According to r2SCAN ΔSCF on r2SCAN+rVV10 geometries, an N atom (in C7H11NZr; bonded to 2 C and Zr; accepting an H bond from O) of the adsorbed product of the step O-Zr(C5H5)(NMe2)2* + H → O-Zr(C5H5)(NMe2)* + HNMe2 (earlier: ZrCp(NMe2)3 binds at O-H and loses NMe2 as HNMe2) on silanol-terminated SiO$_{2}$ (α-cristobalite, (101) face) with 4.9 single ≡Si–OH sites per nm² (adsorbed at a surface density of 0.61 × 10¹⁴ per cm²) (remark: not checked against measurements; the product may have lower forms) has a N 1s core-level shift (CLS) vs. gas-phase CpZr(NMe2)3 N bonded to 2 C and Zr, mean of 3 alike atoms of 0.12 eV, an initial-state part of the N 1s shift (relative to N bonded to 2 C and Zr in gaseous ZrCp(NMe2)3, a mean over 3 such atoms) of 0.59 eV and a final-state (screening) part of the N 1s shift (relative to N bonded to 2 C and Zr in gaseous ZrCp(NMe2)3, a mean over 3 such atoms) of -0.47 eV. According to LAK on r2SCAN geometries, an O atom (bonded to 3 In and 1 Zn; 2.47 Å from the defect) at interstitial H (charge -1; as a hydroxyl; nearest metals In at 2.6 Å, In at 2.6 Å, Zn at 2.8 Å, In at 2.9 Å and Zn at 3.1 Å) in amorphous In-Ga-Zn-O (In:Ga:Zn = 2:1:2) (remark: such values missed their lab check; a learned potential made the glass; it may ionize in a larger cell; metals trap two of the electrons, and in HSE06 such forms are almost never as stable as charge +1) has a ¹⁷O NMR quadrupolar coupling parameter C_Q of 2.40 MHz. At the r2SCAN ΔSCF on r2SCAN+rVV10 geometries level, a Cl atom (bonded to Ti; Cl-Ti 2.17 Å) of intact adsorbed TiCl4 on fluorinated monoclinic HfO2(001), with 7.6 bridging F per nm² (coverage 0.95 per nm²) (remark: its lab check passed, but had no case like this; one of several forms of this termination; the surface is metastable, as it has a lower form) shows a binding energy E$_{b}$ of the chlorine 2p3/2 level with respect to the vacuum level of the surface without adsorbates (calibrated to one measured line) of 204.77 eV. According to r2SCAN, the N-for-O substitution in amorphous In-Zn oxide with 1 In to every 5 Zn (O site originally coordinated by two Zn at 2.08 and 2.08 Å and two In at 2.20 and 2.31 Å) (remark: a learned potential made the glass; not checked against measurements, and a related check on crystals missed; the RPA puts such levels lower in energy; one site in one model; includes a lasting rearrangement of the glass) has a (+/-) transition level below the conduction band of 0.43 eV. At the ωB97M-V/SMD//B3LYP-D4 level, H$_{2}$O$_{2}$/HCl oxidation of the Ge-H bond in the germanium cluster model GeH$_{2}$(GeH$_{3}$)-H, in water (microsolvated by 3 additional waters, 1 M etchant with its components preassociated, oxidation in a single step) (remark: this method missed its lab check; probably too high, as this functional overestimates saddles with a long O-O bond) shows a G(TS) − G(separated reactants) at 25 °C for forming Ge-O and H-O while breaking Ge-H and O-O of 129.3 kJ/mol. According to DD-r2SCAN + one-dimensional multiphonon theory with HSE06 coupling, $\mathrm{P_{Ga}}$ in zincblende GaP (overall spin moment 0 μB when the defect charge is 0, 1 μB when it is -1) (remark: from an extrapolated curve; such values missed their lab check badly, and real capture can be far faster) has a direct nonradiative multiphonon electron capture cross section at T = 300 K, initial charge state 0 of 2.5e-14 cm². According to r2SCAN, Hf$_{0.5}$Zr$_{0.5}$O$_{2}$ + 3.12 at.% Zn (cation basis), orthorhombic Pbca, antipolar, with 1.56% of O sites empty to balance the dopant charge (film constrained in plane to the (001) net of the polar phase, biaxially strained by +2%, own lowest-energy orientation, alloy modeled by one Zr$_{16}$Hf$_{15}$ZnO$_{63}$ SQS) (remark: not checked against measurements) has an energy relative to the polar orthorhombic Pca2_1 film of -14.6 meV per formula unit. According to transition-state theory on r2SCAN+rVV10, the etch step *Ni + *Br → NiBr(g) (the Ni is an adatom, and takes Br from the terrace) on NiAl(110) surface carrying 1.1 Br atoms per nm² on its terrace (periodic surface cell, 0.92 nm² in area) (remark: not checked against measurements; another form of the site takes a further ligand with no barrier; the products lie above the transition state) has a log10[k(25 °C)/s⁻¹] for crossing the barrier of 11.2, a log10[k(250 °C)/s⁻¹] for crossing the barrier of 11.7 and a log10[k(600 °C)/s⁻¹] for crossing the barrier of 12.0. According to LAK ΔSCF on r2SCAN geometries, an In atom (with a share of the trapped electrons; neighbours O at 2.05, 2.15, 2.39 and 2.60 Å; nearest metal Zn at 2.55 Å; 3.89 Å from the defect) at an O vacancy holding one H (charge -1; as H on metal; the missing O was bonded to 3 In and 1 Zn; nearest metals In at 2.0 Å, Zn at 2.4 Å, In at 2.4 Å, In at 2.5 Å and Zn at 2.9 Å) in amorphous In-Ga-Zn-O (In:Ga:Zn = 2:1:3) (remark: not checked against measurements; a learned potential made the glass; metals trap two of the electrons, and in HSE06 such forms are almost never as stable as charge +1; includes a lasting rearrangement of the glass; without the cell's charged background, about 0.2 eV higher per unit of positive charge) has an In 3d core-level binding energy shift relative to the In average in the defect-free film of -0.08 eV. At the PBEsol on HSE06 geometries level, the $\mathrm{v_{Al}}$–$\mathrm{Ga_{Al}}$ center in sapphire (Al$_{2}$O$_{3}$) (charge -1, spin 1, about C1 symmetry, nucleus: O with 4 Al at 1.86 to 2.04 Å, 9.21 Å from the atom with the most spin) shows a ¹⁷O Fermi contact term of -5.44 MHz, an electron–nuclear dipolar coupling constant T for ¹⁷O (A∥ = A$_{iso}$ + 2T) of -11.4 MHz, a ¹⁷O quadrupole coupling constant of -0.99 MHz and an integrated spin magnetization in the atom's Voronoi volume of 0.140 electrons. At the rev-vdW-DF2 level, adsorbed CO on the Al-terminated ZrAl$_{3}$(110) slab in the D0₂₃ structure (remark: this method missed its lab check on binding energies) shows a harmonic Gibbs free energy of adsorption at 10 Pa and 200 °C of 0.05 eV, a harmonic Gibbs free energy of adsorption at 10 Pa and 300 °C of 0.28 eV and a harmonic Gibbs free energy of adsorption at 10 Pa and 400 °C of 0.51 eV. According to LAK on r2SCAN geometries, a Zn atom (bonded to 4 O; to 5 O without the defect; 2.70 Å from the defect) at an O vacancy (charge 0; the missing O was bonded to 1 In and 2 Zn; nearest metals In at 1.3 Å, Zn at 1.7 Å, Zn at 2.7 Å, Zn at 2.8 Å and Zn at 3.2 Å) in amorphous In-Ga-Zn-O (In:Ga:Zn = 5:1:6) (remark: such values missed their lab check; a learned potential made the glass; includes a lasting rearrangement of the glass; the sign means little, as η is near 1) has a nuclear quadrupole coupling constant C_Q of ⁶⁷Zn of -21.7 MHz.